H2O adsorbed on Rh(111) precovered with 1.9 (EtCp) per nm², 1.57 nm² cell by rev-vdW-DF2 => longest O-H bond length within the adsorbate 0.99 Å